* single water molecule incorporated molecularly or as two hydroxyl groups in melt-quenched amorphous InGaZnO4 (3 K/ps), charge 0, as two hydroxyls, with O bonded to In at 2.18 Å, In at 2.31 Å, Zn at 2.38 Å, and O bonded to Zn at 2.05 Å, In at 2.12 Å, In at 2.38 Å: r2SCAN meta-GGA (remark: a learned potential made the glass) highest local vibrational mode frequency of the defect (harmonic, frozen host) 3464 cm^-1, mean QTAIM charge of those O atoms -1.27 e
* oxygen vacancy in TaN(001)/a-SiO2/TaN(001) stack (+4.0 O/nm²), 3.9 Å from the electrode's outer plane at interface 1, in the amorphous SiO2, at a site bonded to 2 Si, 8.0×10¹³ per cm²: r2SCAN meta-GGA (remark: one site in one model; only its sign was checked against measurements) electron barrier shift (positive for an increase in effective work function) 0.03 eV
* amorphous phase of In-Ga-Zn-O with 4:1:1 cation stoichiometry, In atom (bonded to 5 O; to 6 O without the defect; 3.18 Å from the defect) at interstitial H (charge -1; as H on metal; nearest metals Zn at 1.7 Å, In at 2.1 Å, Ga at 2.2 Å, In at 3.2 Å and In at 3.7 Å): LAK on r²SCAN geometries (remark: such values missed their lab check, which had only other elements; a learned potential made the glass; usually not the lowest form at this charge; includes a lasting rearrangement of the glass) nuclear quadrupole interaction constant C_Q(¹¹⁵In) 198 MHz
* bare Ru(0001), reaction Hf(NMe2)4 → Hf(NMe2)3* + NMe2* (Hf(NMe2)4 = tetrakis(dimethylamido)hafnium) at a full inhibitor layer of bis(dimethylamino)dimethylsilane (bound by SiMe2(NMe2)2 → SiC6H17N2* + ½ H2; 1.9 per nm²), 1.57 nm² cell, gas at 10 Pa: transition-state theory on rev-vdW-DF2//r²SCAN+rVV10 (remark: not checked against measurements; from a constrained structure, not a true saddle; the inhibitors move aside, over an unknown barrier; with estimated vibrations) log10 of the forward rate constant from the adsorbed state (s⁻¹) at 250 °C -15.7
* loss of one H atom from adsorbed CH3CHCHC to the surface, forming CH2CHCHC* and H*, on Al-terminated RuAl(100): harmonic transition-state theory on rev-vdW-DF2 (remark: this method missed its lab check on barriers; the barrier may be too low, as DFT didn't follow the whole path) lg(k_fwd/s⁻¹) at 200 °C 0.6, lg(k_fwd/s⁻¹) at 300 °C 2.8, lg(k_fwd/s⁻¹) at 400 °C 4.3, log₁₀(k_−1/s⁻¹), reverse step, per site with θ = 1 for each reacting adsorbate, T = 300 °C 5.1
* wurtzite-type AlN with calcium substituted on 4.17% and tantalum on 2.08% of the cation sites, stress-free, one quasi-random Al45Ca2TaN48 cell, uniform polarization reversal through the layered hexagonal structure: r²SCAN+rVV10 (remark: this method missed its lab check; real films switch at far lower fields) intrinsic coercive field from the maximum slope of the switching path, forward 28.0 MV/cm, backward-switching intrinsic E_c, from the steepest gradient of the energy–polarization path 28.0 MV/cm
* vacant O site in amorphous Ga–Zn oxide (Ga:Zn = 2:1), 168-atom sample no. 1: HSE06 + transition-state theory with r²SCAN prefactors (remark: a learned potential made the glass; not checked against measurements) log10 of the defect diffusion coefficient in cm²/s for charge state +2 at 100 °C -28.5, log10 of the defect diffusion coefficient in cm²/s for charge state +2 at 200 °C -22.7, log10 of the defect diffusion coefficient in cm²/s for charge state +2 at 300 °C -19.0, log10 of the defect diffusion coefficient in cm²/s for charge state +2 at 400 °C -16.4
* single Ni adatom on Si(100)-(2×1):H (1 H per Si dimer atom), including any reaction with the surface: DFT (PBEsol) (remark: the same calculation in r2SCAN+rVV10 missed its lab check; an atom lies within the surface; it reacts with the surface, and a lower structure may well be missing) E_b = E_slab + E_atom − E_slab+atom 5.08 eV
* C2* on the Si-terminated RhSi(011) surface (MnP structure type, axes b < a < c): optB88-vdW//rev-vdW-DF2 (remark: the same calculation in rev-vdW-DF2 missed its lab check) formation energy with CH4(g) and H2(g) as reference states 4.47 eV
* Ge-Ge bond cleavage by HF in the germanium cluster model GeH(GeH3)(OH)-GeH3 in water, 3 further explicit waters, etchant at 1 mol/L, an alternative to the lowest path found, direct path with no adduct: ωB97M-V/C-PCM//B3LYP-D4 (remark: this method missed its lab check; ωB97M-V's barriers for Ge and SiGe are far above those from measured etch rates) ΔG‡ at 25 °C (maximum rise in G from the reactants or any prior minimum) 152.2 kJ mol⁻¹
* AlMe3 adsorbed on Si0.5Ge0.5(100), with OH on each dimer's Si and H on its Ge, on alternate sides of the row, coverage 0.82 per nm², intact: r²SCAN+rVV10 (remark: one random arrangement of the alloy; at best metastable, as a reacted form is lower in r2SCAN+rVV10) shortest Al(adsorbate)-O(surface) bond length 1.97 angstrom, largest-magnitude change in Al-C bond length on adsorption (signed) 0.038 angstrom
* a-Sc2O3, reaction Sc-O + H2O → Sc-OH + H-O of one molecule with one Sc-O bond, at one 2.14 Å bond picked as typical, with the attacked Sc bonded to 6 O, and the leaving O to 4 Sc at angles of 97°, 98° and 118° to the bond: r²SCAN+rVV10 (remark: not checked against measurements; a learned potential made the glass; other bonds change too; the search is unsure in glasses with a metal) reactant complex energy with respect to the isolated molecule and the empty glass 1.39 eV
* B-Nb2O5 in C2/c, Y replacing Nb: r2SCAN meta-GGA (remark: this charge state isn't settled) r_min(Y–O), charge state q = 0 2.15 angstrom, magnitude of the Y displacement from its lattice site for defect charge 0 0.06 angstrom, r_min(Y–O), charge state q = -2 2.11 angstrom, magnitude of the Y displacement from its lattice site for defect charge -2 0.08 angstrom
* Ni2Si in Pnma, Si randomly substituted for Ni, 6.2 per 100 lattice sites, or 9% of the Ni sites, atoms at rest, averaged over directions: PBEsol + Kubo-Greenwood (remark: not checked against measurements) ρ_0 72.4 μΩ-cm, specific residual resistivity of the defects ρ_0/c 12 μΩ cm per % of sites
* hydroxylated (-111) surface of monoclinic HfO2 with 2.3 terminal OH/nm² and 2.3 bridging OH/nm², band of the antisymmetric C-H stretch of CH3 bonded to N (the lower in wavenumber of 2 such; one mode per cell) at the reacting site after the step O-H* + SiMe2(NMe2)2 → O-SiMe2(NMe2)* + HNMe2, 1.3 nm² cell: DFT (PBEsol) (remark: such values missed their lab check in r2SCAN+rVV10; the product may have lower forms) vibrational frequency in the harmonic approximation 2976 cm^-1
* amorphous phase of In-Ga-Zn-O with 1:1:2 cation stoichiometry, Zn atom (bonded to 3 O at 1.85 to 1.93 Å), defect-free, quenched sample 1: HSE06 on r²SCAN geometries (remark: such values missed their lab check; a learned potential made the glass) ⁶⁷Zn quadrupole coupling C_Q (eQV_zz/h) 52.5 MHz